Within r2SCAN+rVV10 on rescaled r2SCAN geometries, oxygen in an interstitial position in PtAl2 [Fm-3m, no. 225] (other low-lying O configuration, 3 Al nearest neighbours, Pt atoms displaced from ideal positions, 1.15 Å to nearest ideal Pt site) (remark: not checked against measurements; the lowest interstitial has a host atom off its site, which may take a high barrier to reach) is found to have a relative energy (above r2SCAN's most stable site, which has O next to 3 Al, host Pt displaced off the lattice sites; without zero-point energy) of 0.01 eV.
Interstitial O in CoSi2 [Fm-3m] (another low site, O next to 2 Si and 2 Co, 1.33 Å from the nearest ideal Si site) was studied in r2SCAN+rVV10 on rescaled r2SCAN geometries (remark: not checked against measurements), where its relative energy (above r2SCAN's most stable site, which has O next to 2 Si, host Co displaced off the lattice sites; without zero-point energy) equals 0.05 eV.
Interstitial S in Ni2Si [Pnma] (another low site, S next to 4 Ni and 2 Si, host Si displaced off the lattice sites, 1.04 Å from the nearest ideal Si site) was studied in r2SCAN+rVV10 on rescaled r2SCAN geometries (remark: not checked against measurements; the small cell strains the interstitial, raising its energy), where its relative energy (above r2SCAN's most stable site, which has S next to 4 Ni and 2 Si; without zero-point energy) equals 0.16 eV.
Within PBEsol on rescaled r2SCAN geometries, interstitial P in TiSi2 [Cmcm] (another low site, P takes a site of Si and pushes that atom out, P next to 3 Si and 4 Ti, host Si displaced off the lattice sites, 0.38 Å from the nearest ideal Si site) (remark: not checked against measurements; the lowest interstitial has a host atom off its site, which may take a high barrier to reach) is found to have a relative energy (above r2SCAN's most stable site, which has P next to 2 Si and 6 Ti, host Si displaced off the lattice sites; without zero-point energy) of 0.06 eV.